{"formula": "CuWTi", "sg": "P4/nmm", "case": "(100) facet, 7.8 Å slab", "xc": "DFT-r2SCAN", "surface energy σ [J/m2]": 2.94}
{"formula": "Co2BaN2", "case": "(101)-oriented slab, with a thickness of about 8 Å, orientation given in the ordered crystal's own axes", "xc": "WC", "work function φ [eV]": 2.84}
{"formula": "Ga4AuAgLa2", "sg": "Amm2", "xc": "r2SCAN+SOC", "calculated band-gap energy [eV]": 0.00}
{"formula": "Ta2NbWC4", "sg": "P4mm", "case": "(110) surface, 4.4 Å film", "xc": "DFT-r2SCAN", "DOS near E_F (about ±0.2 eV) [states/eV per atom]": 0.397}
{"formula": "In4CuIr", "sg": "Fmmm", "case": "neutral In monovacancy (V_In), cell size N_atoms = 24", "xc": "DFT-HSE06", "DOS near E_F (about ±0.4 eV) [states/eV per atom]": 0.354}
{"formula": "SnZr2", "sg": "I4/mcm", "case": "(101) facet, 10.9 Å slab", "xc": "HISS", "DOS near E_F (about ±0.2 eV) [states/eV per atom]": 0.470}
{"formula": "NaPt3O4", "sg": "Pm-3n", "case": "P substituting for O, 1 in 16", "xc": "r2SCAN+D3(BJ)-ATM", "DOS near E_F (about ±0.4 eV) [states/eV per atom]": 0.237}
{"formula": "NbTaCAs", "sg": "P-6m2", "case": "Si-on-As substitution (Si_As) (next to 6 Nb), 1 out of 8", "xc": "r2SCAN+rVV10", "substitution energy E_sub [eV]": 0.59}
{"formula": "Hf3Se", "sg": "I-4", "xc": "AM05", "remark": "doubtful: it includes the strain energy of another functional's geometry", "formation energy [eV/atom]": -0.58}
{"formula": "Au4Pt5", "sg": "I4/mmm", "case": "neutral Pt on the Au site (Pt_Au), cell size N_atoms = 27", "xc": "DFT-r2SCAN", "remark": "doubtful", "DOS near E_F (about ±0.4 eV) [states/eV per atom]": 0.978}
{"formula": "Hg2CdSTe2", "sg": "C2", "case": "neutral Te monovacancy (V_Te), 24-atom supercell, elemental reference states", "xc": "DFT-HSE06", "remark": "doubtful: it includes the strain energy of another functional's geometry", "E_f [eV]": 1.26}
{"formula": "Cu4FeS4", "sg": "I-42m", "case": "neutral Fe monovacancy (V_Fe), 36-atom supercell, elemental reference states", "xc": "DFT-HSE06", "remark": "doubtful: it includes the strain energy of another functional's geometry", "E_f [eV]": 2.62}
{"formula": "Cr2La2CSi2", "sg": "I4/mmm", "case": "(100) facet, 9.9 Å slab", "xc": "DFT-r2SCAN", "work function φ [eV]": 3.02}
{"formula": "AlNb2TaB8", "sg": "P6/mmm", "case": "W-on-Ta substitution (W_Ta), 1 out of 4", "xc": "DFT-r2SCAN", "a [Å]": 3.045, "unit-cell parameter c [Å]": 13.49, "⟨d⟩ from the doped site to its 12 NNs [Å]": 2.417, "volumetric strain based on volume per atom [%]": -0.322}
{"formula": "SnCd2Si2O8", "sg": "C2/m", "case": "neutral O interstitial (O_i), 26-atom supercell, elemental reference states", "xc": "DFT-HSE06", "remark": "doubtful: it includes the strain energy of another functional's geometry", "E_f [eV]": 1.44}
{"formula": "Mg4SrO5", "sg": "C2/m", "xc": "MACE-MPA-0 (machine-learned potential)", "formation energy [eV/atom]": -2.71}